DFT results

ωB97M-V/SMD//B3LYP-D4 with no outer waters run on aqueous conversion of [Sr(C2H4NO2)(H2O)7]⁺ (dodecahedral, singlet, ligand bound by 1 carboxyl O) to [Sr(C2H4NO2)(H2O)6]⁺ (square antiprismatic, singlet, ligand bound by 1 amine N and 1 carboxyl O), balanced by liquid water; ligand, in any protonation state: glycinate (remark: not checked against measurements) finished: standard Gibbs energy difference (products − reactants) at 25 °C = 3.2 kJ/mol
LAK on r2SCAN geometries run on melt-quenched amorphous InGaZnO₄ (quench rate 270 K/ps), O atom (bonded to 3 In and 1 Zn; 2.56 Å from the defect) at an O vacancy holding two H (charge +2; as one H on metal and a hydroxyl; the missing O was bonded to 1 In, 1 Ga and 2 Zn; nearest metals Ga at 1.8 Å, Zn at 2.1 Å, In at 2.3 Å, Zn at 2.5 Å and Zn at 3.3 Å) (remark: such values missed their lab check; a learned potential made the glass) finished: ¹⁷O quadrupole coupling constant (C_Q) = 1.77 MHz